Computed values

Compound  Theory  Remark  Gate dielectric density [g/cm3]  ε$_{inf}$ (insulator)
a-Ti$_{0.8}$Y$_{0.2}$O$_{1.9}$ gate dielectric on GaN  r2SCAN meta-GGA  a learned potential made the glass  3.843  4.634
amorphous Ti1O1.71N0.19 on GaN  r2SCAN meta-GGA  a learned potential made the glass  3.338  4.990
a-Al$_{0.9}$Si$_{0.1}$N$_{1.03}$ gate dielectric on 4H-SiC  r2SCAN meta-GGA  a learned potential made the glass  3.076  4.421
a-AlN gate dielectric on 4H-SiC  r2SCAN meta-GGA  a learned potential made the glass  2.978  4.407